DFT results

crystal	system	functional	remark	stable charge across the gap of 4H-SiC [e]
Si dangling bond with three O neighbors and an added Cl atom near the polar 4H-SiC/SiO2 interface	4.6 Å into the amorphous SiO2 from interface 1, the Si face (0001) of 4H-SiC against SiO2	r²SCAN	one site in one model; shallow levels aren't counted; a lower structure may be missing	0.00